* beta-SbO2 in C2/c, (110) surface, 7.9 Å film: GGA-PBEsol electron work function 6.4 eV
* YIr2Si2 in I4/mmm, (100) surface, 12.0 Å film: DFT-LDA electron work function 4.6 eV
* AuCuSn2 in No. 164, (10-10) slab, 7.3 Å thick: GGA-PBE electron work function 4.2 eV
* TaNbBi2 in No. 44, (010) slab, 7.8 Å thick: GGA-PBE electron work function 3.9 eV
* Li3Al2, (10-11) film, about 11 Å thick ({411} on the underlying cubic axes): GGA-PBEsol electron work function 3.3 eV
* ZrSiSe in P4/nmm, (100) surface, 9.0 Å film: GGA-PBEsol electron work function 4.5 eV
* MnP-type PdSi in No. 62, (001) slab, 12.2 Å thick: GGA-PBEsol electron work function 4.6 eV
* MoP, (10-10) film, about 14 Å thick: BLYP electron work function 4.3 eV
* IrCoAl2, (110) film, about 8 Å thick, with Ge for the outermost Al: GGA-PBEsol electron work function 4.9 eV
* Fe2Mn in No. 139, (001) slab, 21.1 Å thick: GGA-PBEsol (remark: doubtful) electron work function 4.8 eV
* InAlAsSb in No. 160, (11-20) slab, 7.9 Å thick: DFT-LDA electron work function 4.1 eV
* B20 NiSi in P213, (001) surface, 6.7 Å film: GGA-PBE electron work function 4.6 eV [experiment: NiSi (Pnma): work function = 4.82 eV]
* TiRu2Al in No. 123, (110) slab, 8.5 Å thick: GGA-PBE electron work function 4.7 eV
* RbFeMo2O8 in No. 164, (10-10) slab, 14.6 Å thick: DFT-LDA electron work function 5.2 eV
* L12 LaPd3, (111) slab, 7.2 Å thick: GGA-PBE electron work function 3.6 eV
* Ru2PtNi in Cm, (010) surface, 6.6 Å film: GGA-PBE electron work function 4.5 eV
* HfZrN2 in No. 123, (110) slab, 6.8 Å thick: GGA-PBE electron work function 2.3 eV
* TaP in No. 187, (11-20) slab, 9.9 Å thick: GGA-PBEsol electron work function 4.2 eV
* NbAl in No. 65, (010) slab, 19.3 Å thick: r²SCAN+rVV10 electron work function 4.2 eV
* VWC in No. 31, (100) slab, 5.9 Å thick: GGA-PBE electron work function 4.2 eV
* Ge3C in No. 187, (11-20) slab, 5.4 Å thick: DFT-LDA electron work function 4.7 eV
* AgAl3, thin (100)-oriented layer, thickness ≈ 10 Å, indexed as {111} in the underlying cubic cell: r2SCAN meta-GGA electron work function 4.1 eV
* PtPdTe4 in No. 14, (001) slab, 9.9 Å thick: GGA-PBE electron work function 4.6 eV
* rutile OsO2, (001) slab, 8.0 Å thick: DFT-LDA electron work function 4.4 eV